First-principles data

ZnInGaO4 (indium gallium zinc oxide) (R3m), substitutional hafnium on the indium site, ordered structure, +1 charge state, defect concentration 1×10²⁰ cm⁻³, electron-phonon scattering neglected by r²SCAN + T-matrix and Boltzmann transport (remark: this method missed its lab check on dopants that give free carriers; the defect's scattering is probably a little low; the real, disordered material conducts heat much less well) → mean phonon-defect scattering rate (0.5 THz) 0.0083 ns⁻¹, mean phonon-defect scattering rate (1 THz) 0.20 ns⁻¹, mean phonon-defect scattering rate (1.5 THz) 3.2 ns⁻¹, mean phonon-defect scattering rate (2 THz) 1.9 ns⁻¹, mean phonon-defect scattering rate (3 THz) 42 ns⁻¹, mean phonon-defect scattering rate (4 THz) 49 ns⁻¹
amorphous Ga2O3 (a-Ga2O3), Ga atom (neighbours O at 1.89, 1.92, 2.09 and 2.09 Å; nearest metal Ga at 3.05 Å; 1.76 Å from the defect) with the most spin in its sphere at an O vacancy holding one H (charge 0; as H on metal; the missing O was bonded to 3 Ga; nearest metals Ga at 1.8 Å, Ga at 1.8 Å, Ga at 2.5 Å, Ga at 3.1 Å and Ga at 3.4 Å) by LAK on r²SCAN geometries (remark: not checked against measurements; a learned potential made the glass; the isotropic part lacks core polarization; this form is never the stable one in HSE06) → isotropic ⁶⁹Ga hyperfine coupling 2729 MHz, principal ⁶⁹Ga hyperfine value (smallest in size) 2663 MHz, principal ⁶⁹Ga hyperfine value (middle in size) 2668 MHz, principal ⁶⁹Ga hyperfine value (largest in size) 2855 MHz
a-Al2O3 slab with 7.2 surface OH per nm², Mo(CO)6 adsorbed on a full inhibitor layer of CF3COOH (bound by CF3COOH + OH* → C2O2F3* + H2O; 3.6 per nm²), 1.11 nm² surface unit cell by ωB97M-V//r²SCAN+rVV10 (remark: not checked against measurements; one patch of a glass that a learned potential made; the slab has a lower form) → molecular adsorption energy (negative if bound) -0.65 eV
Ru(0001) with 1 ML of H in fcc sites, Xe atom (no bond to the surface) of reacted XeF2 (split into Xe (with no bond to the surface), F (on Ru) and HF (with H from the slab, with no bond to the surface)), θ = 0.99 nm⁻² by RPBE ΔSCF on r²SCAN+rVV10 geometries (remark: not checked against measurements; other products may be lower) → core-level Xe 3d5/2 binding-energy shift (relative to Xe bonded to 2 F in gaseous XeF2, after adding the adsorbate-free surface's work function) -4.80 eV
oxidation of the In–P bond in the InP cluster model In(OH)2(H2O)-PH2 by H2O2 in aqueous solution, microsolvated by 3 additional H2O, c(etchant) = 1 mol/L, oxidation in multiple steps by DLPNO-CCSD(T)/CBS//B3LYP-D4 plus ωB97M-V/SMD solvation (remark: this method missed its lab check; includes the metal's uptake of water; the metal may hold too few waters) → Gibbs energy of the fourth transition state relative to the separated reactants (In-O forms, 25 °C) -306.4 kJ/mol, Gibbs energy of the fourth intermediate relative to the separated reactants (with the bond whole and a new group other than water on the metal after the oxidant has split, 25 °C) -329.7 kJ/mol, Gibbs energy of the fifth transition state relative to the separated reactants (2 H transfers, 25 °C) -288.9 kJ/mol, Gibbs energy of the fifth intermediate relative to the separated reactants (with the bond whole and a new group other than water on the metal after the oxidant has split, 25 °C) -298.1 kJ/mol, Gibbs energy of the sixth transition state relative to the separated reactants (In-P breaks, 25 °C) -276.9 kJ/mol, Gibbs energy of the product complex relative to the separated reactants (25 °C) -346.1 kJ/mol
HI adspecies on the Si termination of TaSi2(10-12) by rev-vdW-DF2 (remark: this method missed its lab check) → adsorption energy (negative if bound) -0.33 eV
gas-phase reaction MoF6 + Si(NH2)(OSiH3)3 → Mo(NH2)F5 + SiF(OSiH3)3, second reactant: a molecular model of an amino group on oxide; surface modeled: silicon oxynitride by ωB97M-V//ωB97X-D3(BJ) (remark: not checked against measurements) → activation enthalpy at 298 K (from separated reactants, singlet path) 8.9 kJ/mol
B2 ScCd by RPBE + Boltzmann transport with electron-phonon scattering (remark: the same calculation in r2SCAN missed its lab check) → phonon-limited resistivity at 295 K 19.3 μΩ cm, electron mean free path at 295 K, as ρλ over the phonon-limited resistivity 6.20 nm
dissociative ionization of gaseous ZnCl2(CO) by electron impact to give ZnCl2 + CO⁺ + 2 e⁻ by PBE0-D3(BJ)//ωB97X-D3(BJ) (remark: not checked against measurements) → thermochemical threshold energy at 0 K 14.16 eV
4-atom Co nucleus on a Cu(100) substrate, lowest-energy structure lying parallel to the surface by r²SCAN+rVV10 → shortest Co-Co distance within the cluster 2.39 Å, shortest distance to a surface Cu atom 2.40 Å, net Bader charge on the cluster 0.38 e, net Hirshfeld spin moment on the cluster 8.2 μB, adhesion energy against the free cluster frozen in this shape (positive if bound) 8.81 eV
reaction Zn(hfac)* → Zn* + hfac* on Rh(111), hfac: hexafluoroacetylacetonate by harmonic transition-state theory on r²SCAN+rVV10//rev-vdW-DF2 (remark: the same calculation in rev-vdW-DF2 missed its lab check on barriers; the slab's lower magnetic state isn't used) → log10 of the forward rate constant in s⁻¹ (200 °C) 8.6, log10 of the forward rate constant in s⁻¹ (300 °C) 9.4, log10 of the forward rate constant in s⁻¹ (400 °C) 9.9, log10 of the backward rate constant in s⁻¹ (300 °C, per site at unit coverages) 10.9
CH3I* on Mo(110) by detailed balance with unit sticking on r²SCAN+rVV10//rev-vdW-DF2 (remark: the same calculation in rev-vdW-DF2 missed its lab check on binding energies) → log10 of the desorption rate constant in s⁻¹ (200 °C) 0.6, log10 of the desorption rate constant in s⁻¹ (300 °C) 3.1, log10 of the desorption rate constant in s⁻¹ (400 °C) 4.8
unpassivated, adsorbate-free Si(001) surface, 2×1, reaction AsH3(g) → AsH2* + H* (dissociative adsorption) at neighbouring atoms of two dimers in one row (bare Si and bare Si), surface cell area 2.36 nm² by r²SCAN+rVV10 → zero-point correction to the activation barrier (from the adsorbed state) -0.10 eV, zero-point correction to the transition-state energy (relative to the separated reactants) -0.02 eV, zero-point correction to the adsorption energy before reaction 0.08 eV
adsorbed O2 on a hydroxylated rutile SnO2(110) slab with 4.7 terminal OH and 4.7 bridging OH per square nanometre, intact molecule, surface coverage 0.78 nm^-2 by r²SCAN+rVV10 (remark: not checked against measurements; depends on the slab's thickness) → adsorption energy (negative if bound) -0.15 eV
ZrO2:Sc (Pca2₁, 6.25% cation-site substitution, 1.56% of O sites vacant for charge balance), polar-phase (001) in-plane lattice, ε_∥ = -2%, this phase in its lowest-energy epitaxial orientation, single quasirandom Zr30Sc2O63 supercell by HSE06 on r²SCAN+rVV10 geometries (remark: not checked against measurements) → calculated band gap (counting any defect levels) 4.95 eV
oxygen vacancy in amorphous In–Ga–Zn–O (In:Ga:Zn = 3:1:2), number of atoms: 168, sample index: 1, Fermi level: CBM, reference: ½O2 by DD-PBE0 (remark: a learned potential made the glass; not checked against measurements; corrected for the glass's own relaxation) → lowest formation energy plus long-range migration barrier (charge +2) 3.17 eV